## bond-switching model of amorphous SiO₂ at normal density, one H2O molecule
r²SCAN+rVV10 results
remark: not checked against measurements; the glass is a bond-switching model
median over 5 cells of the minimum solution energy (relative to the free gas, negative if bound): -0.61 eV
zero-point-corrected solution energy at the lowest-energy site (gas-phase reference, negative when bound, median over 5 cells): -0.48 eV

## wurtzite CdSe (space group P63mc), Cu on Cd's site
DD-RSH-CAM results
d_min(Cu–Se), q = 0: 2.46 Å
off-centre displacement of the Cu atom at charge 0: 0.01 Å
d_min(Cu–Se), q = -1: 2.47 Å
off-centre displacement of the Cu atom at charge -1: 0.02 Å

## Sc:Hf₀.₅Zr₀.₅O₂ in the non-polar Pbcn phase, with Sc on 6.25% of cation sites and compensating V_O on 1.56% of O sites, clamped to the polar phase's (001) plane at -3% biaxial strain, in its own lowest orientation, one quasi-random Hf15Zr15Sc2O63 cell
r²SCAN+rVV10 results
remark: not checked against measurements
energy referenced to the polar Pca21 film: 44.2 meV per formula unit

## amorphous Al₂O₃ film with Pt(111) top and bottom electrodes, interface 1
r2SCAN results
remark: one small model of the interface
Pt–Al bond density at the electrode/oxide interface: 5.0 per nm²
mean Pt–Al bond distance between electrode and oxide: 2.56 Å
Pt–O bond density at the electrode/oxide interface: 5.0 per nm²
mean Pt–O bond distance between electrode and oxide: 2.12 Å

## IrSi (space group Pnma, orthorhombic), Si–vacancy pair on the Ir sublattice
RPBE + transition-state theory with r²SCAN vibrations results
remark: the same calculation in r2SCAN missed its lab check on diffusion in compounds; the perfect crystal would probably distort at 0 K; a lower path may exist; the crystal distorts easily, so it may depend on the cell
log10(D_defect,b / cm² s⁻¹) at 300 °C: -23.1

## Mo (space group Im3̄m, cubic), one helium atom captured by a single vacancy
r²SCAN+rVV10 on rescaled r²SCAN geometries results
remark: not checked against measurements
log10 of the vacancy concentration per host atom required to trap 50% of the He at 100 °C: -49.7
log10 of the vacancy concentration per host atom required to trap 50% of the He at 400 °C: -27.3
log10 of the vacancy concentration per host atom required to trap 50% of the He at 800 °C: -16.9

## fluorinated m-HfO₂(1̄11) with 18.3 F/nm², reaction Hf* + 4 F* + Hdmae(g) → Hf vacancy + HfF3(dmae)(g) + HF(g) (dmae = 2-dimethylaminoethoxide) at a top Hf atom (originally bonded to already come out onto the surface, 6.3 Å from its site, and has 6 F), in a rebuilt form of the surface, 1.31 nm² cell
rev-vdW-DF2//r²SCAN+rVV10 results
remark: r2SCAN+rVV10 missed its lab check on which materials etch; the surface has many rebuilt forms, and lower ones may exist; the surface is metastable, as it has a lower form
overall reaction energy per removed atom: 2.00 eV

## amorphous In-Ga-Zn oxide (In:Ga:Zn = 2:1:1), O atom (bonded to 3 In at 2.08 to 2.25 Å), defect-free, quenched sample 6
LAK on r²SCAN geometries results
remark: such values missed their lab check; a learned potential made the glass
C_Q (e²qQ/h) of ¹⁷O: 3.35 MHz

## H-transfer step from adsorbed CH₃CH₂CH₂C to the Pt(111) surface, CH₃CH₂CH₂C* → CH₃CH₂CHC* + H*
optB88-vdW//rev-vdW-DF2 results
remark: not checked against measurements
reaction energy for separately adsorbed reactants and products: 0.25 eV

## isolated Ne⁰–Ga⁰ atom pair, lowest electronic state found, relative to the separate atoms
scalar-relativistic MP2 results
remark: not checked against measurements
interaction energy ΔE_int at 1.8 Å: 1.787 eV
interaction energy ΔE_int at 2 Å: 0.926 eV
interaction energy ΔE_int at 2.2 Å: 0.479 eV
interaction energy ΔE_int at 2.4 Å: 0.241 eV
interaction energy ΔE_int at 2.6 Å: 0.114 eV
interaction energy ΔE_int at 2.8 Å: 0.049 eV

## formation of RhH(SiH₃)(acac)(cod) from Rh(acac)(cod) and SiH₄ by gas-phase oxidative addition, acac: acetylacetonate, cod: 1,5-cyclooctadiene
transition-state theory with Eckart tunneling on ωB97M-V//ωB97X-D3(BJ) results
remark: this method missed its lab check on rates; may be far slower at low pressure
log10 of the high-pressure-limit rate constant (cm³ molecule⁻¹ s⁻¹) at 100 °C: -18.4
log10 of the high-pressure-limit rate constant (cm³ molecule⁻¹ s⁻¹) at 200 °C: -17.3
log10 of the high-pressure-limit rate constant (cm³ molecule⁻¹ s⁻¹) at 300 °C: -16.7
log10 of the high-pressure-limit rate constant (cm³ molecule⁻¹ s⁻¹) at 400 °C: -16.1

## non-polar orthorhombic (Pbcn) HfO2 with Ge on 18.8% of the cation sites, stress-free, one quasi-random Hf26Ge6O64 cell
r²SCAN+rVV10 results
average Bader charge of Ge: 2.55 e
average Bader charge of Hf: 2.73 e
average Bader charge of O: -1.35 e